The Al_{Ti} defect in TiS2 (space group I41/amd) (site fraction 1/8) was studied in LAK (remark: doubtful: it includes the strain energy of another functional's geometry), where its energy of substitution equals 2.4 eV. The Ag_{Rh} defect in MnFeRh4Al2 (space group P4/mmm) (site fraction 1/16) was studied in PBEsol, where its energy of substitution equals 1.7 eV. Within HSE06, Bi substituting for S (next to 4 Cd) in CdHgS2 (space group P3m1) (1 in 16) (remark: doubtful: it includes the strain energy of another functional's geometry) is found to have an energy of substitution of 3.2 eV. Within r2SCAN, Al substituting for Zn (site 1 of 2) in MgZn4Te5 (space group I-4m2) (1 in 12) is found to have an energy of substitution of 1.5 eV. The Sb_{As} defect in skutterudite IrAs3 (site fraction 1/24) was studied in PBEsol, where its energy of substitution equals 0.4 eV. Within SOGGA11, the Cd_{In} defect in InGa5Sb6 (space group P1) (site fraction 1/4) (remark: doubtful: it includes the strain energy of another functional's geometry) is found to have an energy of substitution of 0.2 eV. Pt-site vanadium (next to 3 Pt and 3 Te) in mitrofanovite Pt3Te4 (site fraction 1/12) was studied in PBEsol, where its energy of substitution equals 0.6 eV. The P_{As} defect (site 5 of 7) in InGa6As7 (space group Cm) (site fraction 1/21) was studied in SevenNet-l3i5 (machine-learned potential), where its energy of substitution equals -0.1 eV. Mg substituting for Al in NiAs-type AlAs (space group P63/mmc) (1 in 18) was studied in PBEsol, where its energy of substitution equals -0.1 eV. Bi substituting for Mg in Mg2TiIn3S8 (space group R-3m) (1 in 4) was studied in PBEsol, where its energy of substitution equals 3.1 eV. The Pb_{Sn} defect in YRh2Sn (space group P4/mmm) (site fraction 1/8) was studied in MACE-MPA-0 (machine-learned potential), where its energy of substitution equals 0.8 eV. The Te_{Sb} defect (site 3 of 5) in Ga4Al2AsSb5 (space group P3m1) (site fraction 1/20) was studied in HSE06 (remark: doubtful: it includes the strain energy of another functional's geometry), where its energy of substitution equals 0.5 eV. Within r2SCAN, In substituting for Ca in CaSO4 (space group I41/a) (1 in 8) is found to have an energy of substitution of 6.2 eV. Within AM05, the Ge_{B} defect in GaBNP (space group Pmc21) (site fraction 1/8) (remark: doubtful: it includes the strain energy of another functional's geometry) is found to have an energy of substitution of 1.9 eV. O substituting for B in NiB (space group Cmcm) (1 in 12) was studied in HSE06, where its energy of substitution equals 1.2 eV. The Sb_{Si} defect in Nb4SiC2 (space group Cmcm) (site fraction 1/6) was studied in BEEF-vdW (remark: doubtful: it includes the strain energy of another functional's geometry), where its energy of substitution equals 2.2 eV. Within LDA, the Bi_{Ge} defect in Zn2GeO4 (space group I41/amd) (site fraction 1/4) (remark: doubtful: it includes the strain energy of another functional's geometry) is found to have an energy of substitution of 3.0 eV. The Pt_{Ge} defect in D019 Mn3Ge (site fraction 1/6) was studied in SevenNet-l3i5 (machine-learned potential), where its energy of substitution equals 0.3 eV. Within PET-OMat-S (machine-learned potential), the Fe_{Mn} defect (site 2 of 4) in Mn13Si3 (space group Pm-3m) (site fraction 1/26) is found to have an energy of substitution of 0.2 eV. Within GAM, the I_{Se} defect (site 1 of 3) in Hg5ZnS3Se3 (space group P3m1) (site fraction 1/9) (remark: doubtful) is found to have an energy of substitution of -0.2 eV. Within AM05, the Si_{B} defect (site 2 of 2) in LiZnBO3 (space group P-1) (site fraction 1/8) (remark: doubtful: it includes the strain energy of another functional's geometry) is found to have an energy of substitution of 1.2 eV. Within MS-PBEl, the Si_{Sb} defect (next to 4 In) in In3Ga3As4Sb2 (space group Pmm2) (site fraction 1/4) (remark: doubtful: it includes the strain energy of another functional's geometry) is found to have an energy of substitution of 1.0 eV. Si substituting for P (next to 1 Nb and 5 Ta) in TaNbP2 (space group Pc) (1 in 16) was studied in mBEEF (remark: doubtful: it includes the strain energy of another functional's geometry), where its energy of substitution equals 1.7 eV. The Re_{Ti} defect in MoSi2-type Ti2Pd (site fraction 1/18) was studied in r2SCAN+SOC, where its energy of substitution equals 1.0 eV.